rhombohedral Cd3In2O6 (space group R3m)
functional: SevenNet-0 (machine-learned potential)
lowest zone-centre optic mode frequency (negative when imaginary): 32.79 cm-1

tetragonal SrAl2TiO6 (space group P4/mmm)
functional: SevenNet-l3i5 (machine-learned potential)
lowest zone-centre optic mode frequency (negative when imaginary): -370.2 cm-1

monoclinic RuNiSi2 (space group P21), -3% [001] uniaxial strain, lateral dimensions fixed
functional: MACE-MPA-0 (machine-learned potential)
lowest zone-centre optic mode frequency (negative when imaginary): 124.5 cm-1

monoclinic Sc2GeSnO7 (space group Cm)
functional: MACE-MPA-0 (machine-learned potential)
lowest zone-centre optic mode frequency (negative when imaginary): 35.32 cm-1